Simulation summary

formula  symmetry  case  theory  remark  result
Ir  #225  free-standing (111) slab, 2.22 nm thick,, 10 atomic layers, 300 K, current along [1-21]  PBEsol on rescaled r2SCAN geometries  not checked against measurements  Sharvin conductance per unit width 50.1 G₀/nm; specific ballistic conductance Gb/A 1.75 ×10¹⁵ S/m²; Sharvin conductance per unit area relative to the bulk value 0.866; electrical conductivity normalized to the bulk value for the same constant relaxation time 0.728
Cu  #225  free-standing (100) slab, 1.07 nm thick,, 6 atomic layers, with 7.8 O atoms/nm² adsorbed in an ordered layer on the top face, 300 K, current along [011]  DFT-r2SCAN  not checked against measurements  Sharvin conductance per unit width 12.5 G₀/nm; specific ballistic conductance Gb/A 0.901 ×10¹⁵ S/m²; Sharvin conductance per unit area relative to the bulk value 0.767; electrical conductivity normalized to the bulk value for the same constant relaxation time 0.604; ballistic conductance ratio G/G_clean (same crystallographic direction) 0.791